Computed values

Q: What does r²SCAN+U+rVV10 give for Rb2MoBr5Cl (space group Fmm2)?
A: The average volume per atom is 31.1 A^3/atom.

Task: estimate the r²SCAN+rVV10 result for orthorhombic Rb2Se2S (space group Cmc21).
Answer: average volume per atom 32.5 A^3/atom

Q: What does r²SCAN+rVV10 give for orthorhombic Sr4Rh (space group Cmmm)?
A: The average volume per atom is 44.0 A^3/atom.

Q: What does r2SCAN give for monoclinic Cs2ZrMo3O12 (space group C2/c)?
A: The average volume per atom is 19.7 A^3/atom.

Q: What does r²SCAN+rVV10 give for C11H9AgCl4N2O2 (space group P21)?
A: The average volume per atom is 11.6 A^3/atom.

Q: What does r²SCAN+rVV10 give for rhombohedral NaSn2Sb2 (space group R-3m)?
A: The average volume per atom is 30.2 A^3/atom.

Task: estimate the r2SCAN result for Na2CdAcF8 (space group Pmmm).
Answer: average volume per atom 14.6 A^3/atom

Task: estimate the r²SCAN+U+rVV10 result for monoclinic InTiSnCl6 (space group C2).
Answer: average volume per atom 28.2 A^3/atom

Q: What does r2SCAN give for rhombohedral Sr2AgO2F (space group R-3m)?
A: The average volume per atom is 19.2 A^3/atom.

Q: What does r2SCAN give for orthorhombic ScZr3Ir4 (space group Pmmm)?
A: The average volume per atom is 17.5 A^3/atom.

Task: estimate the r²SCAN+U result for rhombohedral Li2NiSn3O8 (space group R-3m).
Answer: average volume per atom 11.8 A^3/atom

Task: estimate the r2SCAN result for monoclinic Ba5SrAu3 (space group P2/m).
Answer: average volume per atom 48.0 A^3/atom

Task: estimate the r2SCAN result for monoclinic Rb2CdP2O7 (space group P21/c).
Answer: average volume per atom 17.4 A^3/atom

Q: What does r2SCAN give for La3Ru2Ge7 (space group Cmmm)?
A: The average volume per atom is 21.3 A^3/atom.

Q: What does r2SCAN give for V3C (space group Cmcm)?
A: The average volume per atom is 10.7 A^3/atom.

Q: What does r2SCAN give for orthorhombic ScZr3Ni2 (space group Pmc21)?
A: The average volume per atom is 19.2 A^3/atom.

Task: estimate the r²SCAN+rVV10 result for vacancy-ordered double perovskite cesium hexachlorotechnetate (space group Fm-3m).
Answer: average volume per atom 29.1 A^3/atom

Q: What does r2SCAN give for rhombohedral Rb2AlNp3O12 (space group R-3m)?
A: The average volume per atom is 16.5 A^3/atom.

Task: estimate the r2SCAN result for trigonal K2Li12Te7 (space group P-3).
Answer: average volume per atom 24.0 A^3/atom

Task: estimate the r2SCAN result for trigonal Mg3InGa8 (space group P3m1).
Answer: average volume per atom 19.1 A^3/atom

Task: estimate the r2SCAN result for tetragonal La2Ni4GaSn3 (space group P-4m2).
Answer: average volume per atom 19.6 A^3/atom

Q: What does r2SCAN give for monoclinic Hf8MnNi2 (space group C2/m)?
A: The average volume per atom is 18.9 A^3/atom.

Task: estimate the r2SCAN result for tetragonal PtAu5Zn8 (space group I-4).
Answer: average volume per atom 16.2 A^3/atom

Q: What does r2SCAN give for Hf2IrCu (space group Fm-3m)?
A: The average volume per atom is 17.1 A^3/atom.